Relaxed structures from a DFT study of Y on Hf's site next to interstitial H in HfZrO4 (Pc)

They can include metastable forms and reference structures, such as a clean host or a free molecule. Learned potentials proposed many of the starting structures, and made any amorphous part.

A periodic cell (HHf23O96YZr24, charge -2), relaxed in DD-r2SCAN (20.5% exact exchange):
145
Lattice="-5.2573 -10.0683 5.0593 -5.2122 5.0342 -10.1186 5.2723 -5.0342 -10.1186" pbc="T T T"
Zr -0.106 -1.186 -17.704
O -1.343 -4.823 -16.398
O -1.363 0.194 -16.435
O -0.663 -2.163 -15.862
Hf -2.394 -6.229 -15.177
Hf 0.21 -3.866 -15.17
Hf -2.41 -1.165 -15.177
O -3.781 -5.233 -13.91
O -1.171 -4.842 -13.898
O -3.785 -0.196 -13.913
O -1.178 0.188 -13.927
O -4.493 -2.877 -13.373
O 0.72 -2.885 -13.353
O -1.894 -2.167 -13.367
O -4.519 -7.923 -13.34
O -1.902 -7.197 -13.336
Zr -5.366 -6.218 -12.66
Zr -0.115 -6.213 -12.653
Zr -0.132 -1.187 -12.667
Zr -2.709 -8.92 -12.637
Zr -2.738 -3.866 -12.649
Zr 2.51 -3.858 -12.647
Zr -2.755 1.191 -12.636
O -4.005 -10.251 -11.38
O -1.396 -9.912 -11.354
O -3.988 -5.239 -11.378
O 1.254 -5.217 -11.375
O -1.363 -4.841 -11.37
O 3.881 -4.843 -11.372
O -3.974 -0.222 -11.361
O -1.377 0.158 -11.401
O -5.914 -2.267 -10.9
O -3.302 -7.898 -10.81
O -5.939 -7.206 -10.842
O -0.691 -7.199 -10.834
O -3.282 -2.883 -10.811
O 1.945 -2.873 -10.802
O -0.676 -2.178 -10.823
O -3.301 2.168 -10.799
Hf -2.452 -11.238 -10.104
Hf -5.056 -8.893 -10.133
Hf 0.178 -8.871 -10.098
Hf -2.42 -6.202 -10.121
Hf 2.829 -6.193 -10.096
Hf -5.035 -3.885 -10.13
Hf 0.201 -3.863 -10.116
Hf -2.426 -1.178 -10.116
Hf -5.055 1.145 -10.112
O -3.846 -10.257 -8.87
O -1.229 -9.853 -8.857
O 1.443 -5.201 -8.851
O -6.389 -4.9 -8.855
O -1.182 -4.836 -8.859
O -3.797 -0.189 -8.85
O -1.176 0.179 -8.885
O -3.788 -5.227 -8.848
O 4.07 -4.838 -8.849
O -6.406 0.224 -8.802
O -4.538 -7.91 -8.331
O 0.72 -7.863 -8.296
O -7.159 -7.212 -8.324
O -1.903 -7.189 -8.323
O 3.323 -7.176 -8.269
O -4.537 -2.87 -8.321
O 0.701 -2.872 -8.289
O -1.907 -2.154 -8.292
O -4.52 2.166 -8.29
O -1.96 -12.179 -8.234
O -7.134 -2.107 -8.011
Zr -0.16 -11.206 -7.573
Zr -2.764 -8.888 -7.619
Zr 2.484 -8.904 -7.584
Zr -5.374 -6.222 -7.576
Zr -0.139 -6.196 -7.583
Zr -8.015 -3.879 -7.64
Zr -2.77 -3.846 -7.577
Zr 2.482 -3.843 -7.576
Zr -0.14 -1.167 -7.581
Zr -2.751 1.178 -7.584
Zr -5.374 -1.176 -7.54
O -3.986 -10.285 -6.35
O 1.242 -10.255 -6.29
O -1.381 -9.869 -6.326
O -9.233 -5.228 -6.305
O -4.008 -5.221 -6.303
O 1.234 -5.212 -6.308
O -6.612 -4.841 -6.314
O -1.39 -4.84 -6.318
O -3.983 -0.178 -6.3
O -1.356 0.188 -6.333
O -3.324 -7.885 -5.855
O 1.928 -7.885 -5.762
O -5.981 -7.25 -5.835
O -0.693 -7.212 -5.789
O -3.308 -2.846 -5.773
O 1.919 -2.847 -5.751
O -0.687 -2.172 -5.755
O -3.343 2.181 -5.762
O -0.69 -12.241 -5.738
O -8.554 -2.874 -5.721
O -5.878 -2.139 -5.642
Hf 0.212 -13.933 -5.053
Hf -2.424 -11.25 -5.079
Hf -5.069 -8.925 -5.143
Hf 0.194 -8.885 -5.051
Hf -2.445 -6.211 -5.068
Hf -2.421 -1.152 -5.056
Hf -7.645 -6.198 -5.037
Hf -5.052 -3.88 -5.007
Hf 0.18 -3.864 -5.039
O -3.832 -10.277 -3.828
O -1.187 -9.904 -3.83
O -9.045 -5.233 -3.79
O -3.77 -5.22 -3.776
O -6.406 -4.88 -3.775
O -1.195 -4.866 -3.816
O -3.821 -0.186 -3.797
O -1.215 0.221 -3.807
O -4.538 -7.879 -3.51
O -1.881 -7.238 -3.329
O -1.938 -12.223 -3.244
O -7.128 -7.213 -3.205
O -4.531 -2.863 -3.227
O 0.658 -2.935 -3.19
O -1.928 -2.152 -3.243
Zr -2.811 -8.889 -2.613
Zr -0.163 -6.211 -2.52
Zr -2.764 -3.863 -2.487
Zr -0.172 -1.189 -2.51
Zr -5.283 -6.362 -2.389
O -3.973 -10.237 -1.26
O -1.413 -9.865 -1.289
O -3.735 -7.636 -1.256
O -4.094 -5.075 -1.27
O -1.341 -4.814 -1.282
O -3.328 -2.821 -0.672
O -0.707 -2.167 -0.656
O -6.027 -7.234 -0.583
Hf -2.452 -11.213 -0.004
Hf -4.947 -8.884 0.055
Y -2.516 -6.326 0.062
H -2.931 -8.598 0.523
O -3.936 -10.432 1.3
O -3.934 -5.174 1.325
O -4.615 -7.91 1.881

A periodic cell (HHf23O96YZr24, charge +1, net moment 1 μB), relaxed in r2SCAN:
145
Lattice="-5.2808 -10.1022 5.078 -5.2348 5.0511 -10.1561 5.2962 -5.0511 -10.1561" pbc="T T T"
Zr -0.122 -1.171 -17.798
O -1.444 -4.952 -16.53
O -1.342 0.269 -16.511
O -0.676 -2.062 -16.023
Hf -2.392 -1.15 -15.269
Hf -2.431 -6.257 -15.22
Y 0.119 -3.89 -15.235
O -3.824 -5.262 -13.97
O -3.789 -0.196 -13.975
O -1.184 0.216 -13.978
O -1.24 -4.941 -13.896
O -1.787 -2.23 -13.476
O -4.548 -7.946 -13.415
O -1.901 -7.268 -13.417
O -4.499 -2.878 -13.421
O 0.885 -2.774 -13.311
Zr -2.764 -8.93 -12.717
Zr -0.128 -6.267 -12.676
Zr -5.386 -6.229 -12.693
Zr -2.75 -3.904 -12.699
Zr -0.142 -1.09 -12.672
Zr -2.765 1.194 -12.698
Zr 2.526 -3.97 -12.631
O -3.968 -10.319 -11.414
O -1.333 -9.853 -11.426
O 1.255 -5.25 -11.398
O -3.998 -5.245 -11.418
O -1.37 -4.858 -11.387
O 3.912 -4.892 -11.401
O -4.005 -0.19 -11.439
O -1.378 0.193 -11.42
O -3.315 -7.924 -10.863
O -3.319 -2.87 -10.878
O -5.948 -2.189 -10.867
O -0.678 -2.187 -10.88
O -5.939 -7.207 -10.836
O -0.68 -7.229 -10.835
O 1.975 -2.905 -10.787
O -3.317 2.17 -10.84
Hf -2.396 -11.101 -10.162
Hf -5.062 -8.904 -10.168
Hf 0.236 -8.915 -10.158
Hf -5.064 -3.88 -10.156
Hf -2.429 -1.205 -10.178
Hf -5.075 1.16 -10.17
Hf -2.43 -6.223 -10.149
Hf 2.836 -6.241 -10.14
Hf 0.197 -3.877 -10.144
O -3.838 -0.223 -8.953
O -3.815 -10.254 -8.879
O -1.187 -9.91 -8.885
O -3.82 -5.242 -8.892
O 1.438 -5.249 -8.885
O -6.455 -4.855 -8.892
O -1.19 -4.856 -8.877
O 4.063 -4.85 -8.903
O -6.449 0.186 -8.894
O -1.191 0.176 -8.907
O -2.02 -12.308 -8.382
O 3.345 -7.225 -8.355
O -4.569 -7.933 -8.324
O 0.707 -7.941 -8.332
O -7.205 -7.197 -8.323
O -1.927 -7.207 -8.324
O -4.559 -2.897 -8.33
O 0.693 -2.883 -8.319
O -7.205 -2.185 -8.346
O -1.93 -2.159 -8.335
O -4.543 2.141 -8.302
Zr -2.766 1.106 -7.744
Zr -0.124 -11.257 -7.583
Zr -2.774 -8.882 -7.581
Zr 2.493 -8.926 -7.616
Zr -5.407 -6.223 -7.619
Zr -0.131 -6.226 -7.617
Zr -8.034 -3.881 -7.612
Zr -2.77 -3.872 -7.612
Zr 2.492 -3.858 -7.63
Zr -5.407 -1.198 -7.607
Zr -0.13 -1.184 -7.604
O -3.945 -0.243 -6.404
O -4.023 -10.284 -6.316
O 1.206 -10.286 -6.331
O -1.406 -9.922 -6.337
O -9.286 -5.255 -6.342
O -4.019 -5.251 -6.336
O 1.259 -5.24 -6.341
O -6.659 -4.861 -6.336
O -1.374 -4.853 -6.334
O -1.39 0.253 -6.33
O -0.715 -12.304 -5.804
O -3.335 -7.909 -5.764
O 1.949 -7.918 -5.782
O -5.967 -7.242 -5.785
O -0.702 -7.241 -5.792
O -8.613 -2.874 -5.792
O -3.324 -2.895 -5.758
O 1.925 -2.853 -5.784
O -5.959 -2.2 -5.769
O -0.705 -2.168 -5.78
O -3.197 2.192 -5.77
H -2.493 1.646 -5.387
Hf 0.188 -13.99 -5.084
Hf -2.45 -11.286 -5.064
Hf -5.071 -8.913 -5.062
Hf 0.187 -8.914 -5.07
Hf -7.704 -6.237 -5.076
Hf -2.433 -6.211 -5.076
Hf -5.077 -3.892 -5.07
Hf 0.197 -3.875 -5.086
Hf -2.458 -1.188 -5.086
O -3.835 -10.294 -3.804
O -1.199 -9.904 -3.814
O -3.829 -5.261 -3.807
O -9.103 -5.247 -3.826
O -6.463 -4.89 -3.812
O -1.192 -4.861 -3.816
O -3.82 -0.223 -3.769
O -1.212 0.204 -3.815
O -1.925 -7.222 -3.263
O 0.694 -2.89 -3.26
O -1.937 -12.248 -3.236
O -4.574 -7.947 -3.239
O -7.193 -7.236 -3.25
O -4.573 -2.913 -3.242
O -1.933 -2.168 -3.25
Zr -2.773 -8.923 -2.538
Zr -5.407 -6.241 -2.528
Zr -0.142 -6.234 -2.544
Zr -2.777 -3.878 -2.546
Zr -0.149 -1.191 -2.545
O -4.031 -10.291 -1.258
O -1.4 -9.904 -1.26
O -4.021 -5.247 -1.255
O -1.396 -4.861 -1.264
O -3.352 -7.91 -0.704
O -3.347 -2.867 -0.71
O -0.713 -2.193 -0.703
O -5.984 -7.192 -0.642
Hf -2.458 -11.271 -0.001
Hf -5.068 -8.918 -0.002
Hf -2.45 -6.224 -0.001
O -3.857 -10.277 1.26
O -3.848 -5.247 1.273
O -4.642 -7.93 1.84

A periodic cell (HHf23O96YZr24), relaxed in r2SCAN:
145
Lattice="-5.2808 -10.1022 5.078 -5.2348 5.0511 -10.1561 5.2962 -5.0511 -10.1561" pbc="T T T"
Zr -0.128 -1.171 -17.791
O -1.441 -4.95 -16.53
O -1.345 0.269 -16.513
O -0.679 -2.061 -16.011
Hf -2.399 -1.152 -15.258
Hf -2.438 -6.254 -15.222
Y 0.12 -3.884 -15.201
O -3.836 -5.266 -13.968
O -3.8 -0.186 -13.977
O -1.174 0.195 -13.979
O -1.261 -4.952 -13.9
O -1.875 -2.203 -13.461
O -4.551 -7.953 -13.407
O -1.902 -7.275 -13.411
O -4.532 -2.892 -13.417
O 0.762 -2.868 -13.252
Zr -2.761 -8.937 -12.706
Zr -5.387 -6.235 -12.691
Zr -0.119 -6.248 -12.677
Zr -2.758 -3.893 -12.704
Zr 2.505 -3.859 -12.662
Zr -0.124 -1.176 -12.682
Zr -2.755 1.181 -12.697
O -3.965 -10.33 -11.405
O -1.329 -9.86 -11.417
O -4.003 -5.248 -11.413
O 1.26 -5.246 -11.396
O -1.374 -4.854 -11.39
O 3.903 -4.866 -11.42
O -4.009 -0.189 -11.44
O -1.38 0.184 -11.42
O -3.312 -7.928 -10.856
O -3.322 -2.872 -10.872
O -5.944 -2.187 -10.868
O -5.934 -7.217 -10.832
O -0.677 -7.222 -10.832
O 1.974 -2.891 -10.781
O -0.686 -2.182 -10.844
O -3.313 2.165 -10.833
Hf -5.061 -8.925 -10.161
Hf 0.241 -8.909 -10.162
Hf 2.836 -6.216 -10.161
Hf -5.064 -3.879 -10.155
Hf 0.198 -3.882 -10.155
Hf -2.432 -1.2 -10.181
Hf -5.077 1.17 -10.174
Hf -2.368 -11.118 -10.119
Hf -2.43 -6.224 -10.149
O -3.842 -0.217 -8.953
O -3.811 -10.267 -8.875
O -1.176 -9.875 -8.883
O -3.818 -5.241 -8.89
O 1.438 -5.246 -8.885
O -6.449 -4.862 -8.89
O -1.189 -4.852 -8.879
O 4.061 -4.847 -8.907
O -6.447 0.192 -8.895
O -1.196 0.18 -8.907
O 3.343 -7.221 -8.358
O -7.183 -2.184 -8.351
O -1.916 -12.253 -8.345
O -4.564 -7.936 -8.326
O 0.711 -7.933 -8.334
O -7.197 -7.208 -8.324
O -1.932 -7.2 -8.317
O -4.557 -2.895 -8.328
O 0.689 -2.886 -8.315
O -1.938 -2.151 -8.323
O -4.544 2.144 -8.297
Zr -2.769 1.108 -7.741
Zr -0.136 -11.295 -7.608
Zr -2.773 -8.893 -7.584
Zr 2.491 -8.926 -7.614
Zr -5.402 -6.231 -7.616
Zr -0.133 -6.225 -7.616
Zr -8.024 -3.878 -7.615
Zr -2.771 -3.867 -7.61
Zr 2.488 -3.858 -7.629
Zr -5.405 -1.189 -7.604
Zr -0.134 -1.185 -7.607
O -3.944 -0.237 -6.403
O -4.022 -10.294 -6.324
O 1.212 -10.291 -6.331
O -1.399 -9.915 -6.335
O -9.282 -5.26 -6.345
O -4.018 -5.251 -6.335
O 1.253 -5.235 -6.339
O -6.651 -4.867 -6.331
O -1.378 -4.851 -6.332
O -1.389 0.257 -6.335
O -0.702 -12.296 -5.782
O -3.338 -7.913 -5.767
O 1.942 -7.918 -5.781
O -5.967 -7.248 -5.786
O -0.704 -7.239 -5.789
O -8.605 -2.884 -5.786
O -3.325 -2.893 -5.755
O 1.926 -2.854 -5.781
O -5.96 -2.2 -5.77
O -0.701 -2.164 -5.78
O -3.182 2.183 -5.734
H -2.465 1.623 -5.395
Hf 0.187 -13.994 -5.089
Hf -2.444 -11.275 -5.068
Hf -5.076 -8.93 -5.079
Hf 0.185 -8.928 -5.081
Hf -7.704 -6.237 -5.075
Hf -2.436 -6.215 -5.078
Hf -5.079 -3.89 -5.067
Hf 0.194 -3.868 -5.078
Hf -2.46 -1.178 -5.083
O -3.841 -10.297 -3.809
O -1.208 -9.905 -3.813
O -9.104 -5.25 -3.824
O -3.83 -5.257 -3.81
O -6.463 -4.893 -3.808
O -1.196 -4.862 -3.817
O -3.805 -0.227 -3.77
O -1.205 0.213 -3.829
O -1.937 -7.217 -3.261
O 0.697 -2.884 -3.253
O -1.927 -2.173 -3.258
O -1.943 -12.245 -3.23
O -4.575 -7.951 -3.249
O -7.196 -7.236 -3.247
O -4.575 -2.909 -3.239
Zr -0.158 -1.174 -2.552
Zr -2.777 -8.924 -2.543
Zr -5.406 -6.247 -2.527
Zr -0.144 -6.238 -2.548
Zr -2.778 -3.874 -2.548
O -4.031 -10.29 -1.26
O -1.4 -9.907 -1.258
O -4.015 -5.244 -1.259
O -1.395 -4.857 -1.263
O -3.339 -7.91 -0.713
O -5.961 -7.195 -0.658
O -3.341 -2.86 -0.714
O -0.711 -2.18 -0.706
Hf -2.453 -11.278 0
Hf -5.056 -8.917 0.002
Hf -2.446 -6.222 0
O -3.846 -10.289 1.258
O -3.846 -5.246 1.267
O -4.575 -7.942 1.833

A periodic cell (HHf23O96YZr24, charge -2), relaxed in r2SCAN:
145
Lattice="-5.2808 -10.1022 5.078 -5.2348 5.0511 -10.1561 5.2962 -5.0511 -10.1561" pbc="T T T"
Zr -0.104 -1.19 -17.772
O -1.351 -4.838 -16.455
O -1.371 0.195 -16.492
O -0.665 -2.172 -15.919
Hf -2.402 -6.25 -15.235
Hf 0.214 -3.879 -15.229
Hf -2.418 -1.168 -15.235
O -3.791 -5.253 -13.96
O -3.797 -0.2 -13.964
O -1.178 0.192 -13.978
O -1.17 -4.855 -13.948
O -4.541 -7.952 -13.39
O -1.913 -7.219 -13.385
O -4.516 -2.889 -13.423
O 0.721 -2.896 -13.404
O -1.906 -2.171 -13.417
Zr -2.719 -8.95 -12.687
Zr -5.388 -6.238 -12.71
Zr -0.114 -6.233 -12.702
Zr -2.748 -3.879 -12.698
Zr 2.523 -3.871 -12.697
Zr -0.131 -1.19 -12.717
Zr -2.766 1.197 -12.685
O -4.025 -10.286 -11.419
O -1.406 -9.945 -11.393
O -4.008 -5.258 -11.416
O 1.258 -5.235 -11.414
O -1.372 -4.856 -11.409
O 3.896 -4.859 -11.411
O -3.994 -0.224 -11.4
O -1.386 0.159 -11.441
O -5.965 -7.232 -10.88
O -0.694 -7.226 -10.872
O -5.938 -2.276 -10.939
O -0.679 -2.189 -10.861
O -3.316 -7.921 -10.848
O -3.297 -2.89 -10.849
O 1.954 -2.88 -10.84
O -3.315 2.178 -10.836
Hf -5.077 -8.923 -10.174
Hf -2.429 -6.223 -10.16
Hf -5.056 -3.898 -10.17
Hf 0.204 -3.875 -10.156
Hf -2.435 -1.182 -10.157
Hf -5.076 1.149 -10.153
Hf -2.462 -11.277 -10.144
Hf 0.18 -8.899 -10.137
Hf 2.844 -6.214 -10.135
O -3.858 -10.294 -8.903
O -1.23 -9.883 -8.889
O -3.8 -5.248 -8.88
O 1.454 -5.222 -8.883
O -6.415 -4.912 -8.889
O 4.093 -4.851 -8.881
O -1.183 -4.85 -8.891
O -3.809 -0.193 -8.884
O -1.177 0.182 -8.918
O -6.429 0.227 -8.835
O -4.562 -7.939 -8.363
O -7.193 -7.232 -8.355
O -1.916 -7.21 -8.353
O -4.561 -2.882 -8.353
O -1.971 -12.219 -8.266
O 0.719 -7.892 -8.326
O 3.335 -7.199 -8.299
O 0.7 -2.884 -8.319
O -1.918 -2.159 -8.323
O -4.543 2.171 -8.321
O -7.168 -2.114 -8.041
Zr -2.776 -8.918 -7.65
Zr -8.051 -3.894 -7.669
Zr -0.16 -11.242 -7.604
Zr 2.496 -8.933 -7.613
Zr -5.396 -6.242 -7.607
Zr -0.139 -6.216 -7.613
Zr -2.782 -3.858 -7.608
Zr 2.494 -3.855 -7.606
Zr -5.396 -1.18 -7.571
Zr -0.14 -1.17 -7.612
Zr -2.762 1.181 -7.615
O -4.006 -10.321 -6.371
O -1.366 0.189 -6.354
O 1.245 -10.29 -6.309
O -1.389 -9.901 -6.347
O -9.277 -5.246 -6.326
O -4.029 -5.24 -6.322
O 1.236 -5.23 -6.328
O -6.644 -4.855 -6.334
O -1.399 -4.855 -6.338
O -4.004 -0.179 -6.32
O -3.338 -7.909 -5.874
O -6.007 -7.276 -5.855
O -0.693 -12.285 -5.757
O 1.937 -7.909 -5.781
O -0.696 -7.239 -5.809
O -3.323 -2.853 -5.792
O 1.928 -2.854 -5.769
O -0.69 -2.182 -5.774
O -3.356 2.19 -5.781
O -8.593 -2.88 -5.739
O -5.905 -2.151 -5.661
Hf -5.091 -8.956 -5.166
Hf 0.215 -13.979 -5.074
Hf -2.433 -11.289 -5.1
Hf 0.197 -8.914 -5.073
Hf -7.677 -6.219 -5.058
Hf -2.454 -6.231 -5.09
Hf 0.182 -3.876 -5.06
Hf -2.43 -1.156 -5.078
Hf -5.073 -3.894 -5.027
O -3.845 -10.315 -3.844
O -1.187 -9.935 -3.845
O -9.08 -5.253 -3.804
O -3.781 -5.242 -3.789
O -6.428 -4.896 -3.787
O -1.196 -4.88 -3.83
O -3.833 -0.189 -3.811
O -1.216 0.224 -3.821
O -4.566 -7.912 -3.522
O -1.949 -12.262 -3.257
O -1.893 -7.26 -3.342
O -1.94 -2.158 -3.256
O -7.163 -7.234 -3.218
O -4.554 -2.875 -3.24
O 0.658 -2.947 -3.203
Zr -2.822 -8.921 -2.628
Zr -0.162 -6.231 -2.533
Zr -2.775 -3.877 -2.499
Zr -0.174 -1.193 -2.522
Zr -5.308 -6.385 -2.398
O -3.992 -10.273 -1.262
O -1.422 -9.896 -1.291
O -3.748 -7.661 -1.26
O -4.115 -5.091 -1.272
O -1.349 -4.829 -1.283
O -3.343 -2.828 -0.671
O -0.71 -2.176 -0.656
O -6.051 -7.26 -0.581
Hf -2.461 -11.251 -0.008
Hf -4.963 -8.912 0.056
Y -2.524 -6.346 0.06
H -2.952 -8.624 0.526
O -3.95 -10.472 1.304
O -3.947 -5.193 1.33
O -4.639 -7.939 1.89
